Computed values

Formula & Space group & Case & Functional & Remark & Result \\
\hline
H interstitial in low-density amorphous InGaZnO$_4$ (5.24 g/cm³) & - & - & HSE06 (relaxed in HSE06) & a learned potential made the glass; not checked against measurements; in r2SCAN it would probably ionise first at some sites; a larger cell would probably lower r2SCAN's barrier at some sites & standard deviation across sites of the minimum activation energy for a single hop of H from a metal to a hydroxyl, in the -1 charge state 0.44 eV \\
CO⁺ + W(CO)(PH$_3$) + 2e⁻ fragmentation channel of gas-phase W(CO)$_2$(PH$_3$) under electron impact & - & - & r2SCAN-D4//ωB97X-D3(BJ) & not checked against measurements & thermochemical threshold at 0 K 16.84 eV \\
amorphous HfO2 with 6.7 F per nm² & - & reaction HfBr2* + 2 F* → Hf vacancy + HfF2Br2(g) at a top Hf atom (originally bonded to 5 F and 1 O), 1.19 nm² cell & ωB97M-V//r2SCAN+rVV10 & not checked against measurements; a state may be metastable; one patch of a glass that a learned potential made; the surface is metastable, as it has a lower form & desorption energy of the etching product 4.53 eV \\
gaseous SiH3(OPh)⁻ & - & doublet, anion of: (phenoxy)silane & ωB97X-D3(BJ) & the ion is at best metastable & ZPE 3.181 eV \\
hexafluoroacetylacetone (enol) adsorbed on amorphous Si2N2O with 1.7 NH2, 3.4 OH and 3.4 NH per nm² & - & coverage 0.85 per nm², reacted: split into C5HO2F6 (unbound) and H (on N), 1 O-H bond opened & ωB97M-V//r2SCAN+rVV10 & not checked against measurements; one small patch, and a learned potential made the glass; the surface is metastable, as it has a lower form; other products may be lower & reactive adsorption energy from the gas (negative if exothermic) -0.97 eV \\
the gas-phase dissociative ionization e⁻ + SiFBrI2 → SiFI2⁺ + Br + 2 e⁻ & - & - & ωB97M-V//ωB97X-D3(BJ) & not checked against measurements & thermochemical threshold at 0 K 11.30 eV \\
substitutional nitrogen impurity (N_O) in amorphous In-Ga-Zn-O of composition In:Ga:Zn = 1:4:1 & - & O site originally coordinated by two Ga (1.83, 1.87 Å) and one In (2.25 Å), Fermi level at the CBM, referenced to ½N$_2$ and ½O$_2$ & HSE06 (relaxed in HSE06) & a learned potential made the glass; not checked against measurements, and a related check on crystals missed; one site in one model & charged-state formation energy (q = +1) 6.23 eV; charged-state formation energy (q = 0) 4.58 eV; charged-state formation energy (q = -1) 3.71 eV \\
alpha-quartz SiO$_2$ & P3$_2$21, No. 154 & magnesium atom occupying a silicon lattice site (MgSi), spin magnetic moments of 0 and 1 μB in charge states 0 and -1, respectively & r2SCAN + one-dimensional multiphonon theory with HSE06 coupling & it has rearranged away from the named sites; the spin is unsure; a lower electronic state was found; one vibration describes it poorly; near or past the s-wave limit, so it only shows fast capture; such values missed their lab check badly, and real capture can be far faster & direct MPE hole capture cross section at 300 K (initial charge -1) 5.9e-12 cm² \\
anatase polymorph of TiO$_2$ doped substitutionally with 1 Sc (for Ti) and interstitially with 1 Li per 8 formula units & - & stress-free P1 structure, lowest-energy arrangement identified, parent anatase axes, a ≤ b & r2SCAN+rVV10 & this method missed its lab check; functionals give different space groups; the cell is polar, so this may be a frozen ferroelectric's response & soft phonon frequency for polarization along a 60 cm^-1; soft-mode frequency along the b axis 31 cm^-1; wavenumber of the soft transverse optical phonon polarised along c 322 cm^-1; Δε$_{soft}$/ε$_{ion}$ along a 0.19; soft-mode fraction of the ionic dielectric constant along b 0.79; Δε$_{soft}$/ε$_{ion}$ along c 0.33 \\
the C40 VSi2(0001) / 7 atomic planes of N-terminated rock-salt TiN(111) / C40 VSi2(0001) junction & - & listed from the bottom up, matched at 3:7:3 surface cells, strained by up to 0.6%, each crystal's close-packed rows turned from the last one's by 18° then 18° & PBEsol + Landauer transport & the same calculation in r2SCAN missed its lab check on sharp joins of pure metals; an idealized interface; its magnetic state is unsure; a lower structure may exist & area-normalized resistance 5.32 fΩ m²; mean electron reflectivity 69.7 %; Landauer–Büttiker conductance per unit area 0.1310 ×10¹⁵ S/m² \\
the gas-phase dissociation ClNO⁺ (in loosely held pieces) → NO⁺ + Cl & - & - & ωB97M-V//ωB97X-D3(BJ) & not checked against measurements & ΔE$_{diss}$(0 K) 0.36 eV \\
surface obtained by adsorbing 0.6 HF per nm² on the bare (111) face of bixbyite-structured In$_2$O$_3$ & - & surface unit cell of 1.78 nm² & r2SCAN+rVV10 & - & E$_{HOMO}$ of the slab (vs. vacuum level) -6.38 eV; conduction band edge position of the slab vs. vacuum -4.97 eV \\
gaseous Ir(C15H23Si2)(cod) (C15H23Si2 has SMILES C[Si](C)(C)c1cc([Si](C)(C)C)[c-]2ccccc12) & - & from the crystal with space group P21/c, 4 formula units per primitive cell, hypothetical packing copied from the Co analogue & rev-vdW-DF2 & - & total dipole moment μ$_{tot}$ 0.24 D; mean Ir–C bond distance 2.209 angstrom \\
monoclinic ordered Hf$_{0.5}$Zr$_{0.5}$O$_2$ & Pc, No. 7 & oxygen–hydrogen defect pair ($\mathrm{O_{i}}$–$\mathrm{H_{i}}$), polar o-phase, (001) planes stacked Hf/Zr/Hf/Zr, q = +1, O site with 2 × d(Zr–O) of 2.04–2.16 Å and 1 × d(Hf–O) of 2.13 Å & r2SCAN meta-GGA & such values missed their lab check & initial-state chemical shift of the oxygen 1s binding energy for one atom 3.0 Å from the centre of the defect, referenced to the perfect lattice 0.19 eV; initial-state chemical shift of the oxygen 1s binding energy for one atom 3.2 Å from the centre of the defect, referenced to the perfect lattice 0.32 eV; initial-state chemical shift of the oxygen 1s binding energy for one atom 3.3 Å from the centre of the defect, referenced to the perfect lattice 0.12 eV; initial-state chemical shift of the oxygen 1s binding energy for one atom 3.7 Å from the centre of the defect, referenced to the perfect lattice 0.11 eV; initial-state chemical shift of the oxygen 1s binding energy for one atom 3.8 Å from the centre of the defect, referenced to the perfect lattice 0.15 eV; initial-state chemical shift of the oxygen 1s binding energy for one atom 4.7 Å from the centre of the defect, referenced to the perfect lattice 0.32 eV \\
the gas-phase reaction Hf(CH3O)3Cp + Si(NH2)4 → Hf(NHSi(NH2)3)(CH3O)3 + CpH & - & second reactant: a molecular model of an amino group; surface modeled: silicon nitride & ωB97X-D3(BJ) & - & r_H–C (new bond in product 2) 1.11 angstrom; H–C Mayer bond order in the second product (new bond) 0.92 \\
bare Co(0001) & - & C atom (in C5MoO5; bonded to O and Mo, and to 3 Co of the surface; one of 2 alike) of reacted Mo(CO)6 (split into C5MoO5 (on Co) and CO (on Co)), coverage 1.19 per nm² & RPBE ΔSCF on r2SCAN+rVV10 geometries & its lab check passed, but had no case like this; other products may be lower & E$_B$(C 1s) (E$_F$ = 0, calibrated to one experimental line) 285.13 eV \\
cubic diamond (C) & - & nitrogen-vacancy (NV) center (VC–NC), -1 charge state, spin-1, near-C_3v symmetry & PBEsol on HSE06 geometries & - & total carbon spin population 1.99 electrons; total nitrogen spin population 0.01 electrons \\
Si & - & oxygen–carbon defect pair ($\mathrm{O_{i}}$–$\mathrm{C_{i}}$), charge +1, spin 1/2, about Cs symmetry, nucleus: Si with 1 C at 1.81 Å and 3 Si at 2.34 to 2.39 Å, 1.81 Å from the atom with the most spin & PBEsol on HSE06 geometries & sensitive to the k-mesh & local spin population from Voronoi analysis 0.024 electrons \\
reaction of adsorbed MoO$_2$Cl$_2$ with adsorbed B to give adsorbed MoO$_2$Cl and adsorbed BCl on Mo(110) pre-covered with 23.2 B atoms per nm² & - & 1.12 nm² surface supercell & harmonic transition-state theory on optB88-vdW//rev-vdW-DF2 & the same calculation in rev-vdW-DF2 missed its lab check on clean surfaces' barriers; the barrier may be far too high, as the path may not begin at the reactant's lowest pose; may be too fast, as any rise to the separated fragments isn't counted & base-10 logarithm of the per-site forward rate constant in s⁻¹ at 200 °C and unit coverages -10.7; base-10 logarithm of the per-site forward rate constant in s⁻¹ at 300 °C and unit coverages -6.4; base-10 logarithm of the per-site forward rate constant in s⁻¹ at 400 °C and unit coverages -3.4 \\
CH$_3$OH(ads) → CH$_3$O(ads) + H(ads) on Rh(111) at a CO precoverage of 9.9 nm⁻² & - & 1.01 nm² surface supercell & RPBE//rev-vdW-DF2 & not checked against measurements & ΔE$_{rxn}$ (species adsorbed separately) 0.61 eV \\
polar orthorhombic (Pca21) Hf$_{0.5}$Zr$_{0.5}$O$_2$ with B on 6.25% of the cation sites and compensating vacancies on 1.56% of the O sites & - & zero stress, one Hf$_{15}$Zr$_{15}$B$_2$O$_{63}$ SQS supercell, best unconstrained minimum-energy path found for switching 32 f.u. & DFT (PBEsol) & not checked against measurements & polarization switching barrier 66.8 meV per formula unit \\
clean α-Al$_2$O$_3$(0001) surface & - & Si atom (bonded to 2 H and 2 N, and to O of the surface) of intact adsorbed SiH2(NHtBu)2, at a coverage of 0.73/nm² & PBEsol ΔSCF on r2SCAN+rVV10 geometries & not checked against measurements; partly dissociated, with a bond stretched by over 18%; a bond of the surface opens & core-level Si 2p3/2 binding-energy shift (relative to Si bonded to 2 H and 2 N in gaseous SiH2(NHtBu)2) 0.32 eV \\
tetragonal CsCu$_4$S$_3$ & P4/mmm, No. 123 & r²SCAN geometry & DFT (PBEsol) & - & ballistic-limit conductance per cross-sectional area, current crossing the (001) plane 0.0774 ×10¹⁵ S/m²; ballistic-limit conductance per cross-sectional area, current crossing the (100) plane 0.310 ×10¹⁵ S/m²; ballistic-limit conductance per cross-sectional area, current crossing the (110) plane 0.297 ×10¹⁵ S/m²; ballistic-limit conductance per cross-sectional area, current crossing the (101) plane 0.292 ×10¹⁵ S/m²; ballistic-limit conductance per cross-sectional area, current crossing the (111) plane 0.288 ×10¹⁵ S/m² \\
elementary step cyclo[C(CH$_3$)(SiH$_3$)CHCHCHCH]* → cyclo[C(CH$_3$)(SiH$_2$)CHCHCHCH]* + H* on ScSi(010) (Sc/Si termination, lattice parameters c < a < b) & - & - & harmonic transition-state theory on rev-vdW-DF2 & this method missed its lab check on barriers; the program warned about an electronic state; it probably has a faster way to split & log10 of the forward rate constant in s⁻¹ at 200 °C 10.5; log10 of the forward rate constant in s⁻¹ at 300 °C 11.0; log10 of the forward rate constant in s⁻¹ at 400 °C 11.4; common logarithm of the rate constant of the back reaction in s⁻¹ per site, at 300 °C and unit coverages 9.3; reactive sticking coefficient at 300 °C (log10) 0.0 \\